Simulation summary

Be3CdZn3Te7 (R3m)
functional: r²SCAN
computed minimum vertical band gap: 1.888 eV

Pb2Zn2SSe3 (R3m), in the Hg2Zn2SSe3 lattice
functional: LDA+U
computed minimum vertical band gap: 0.899 eV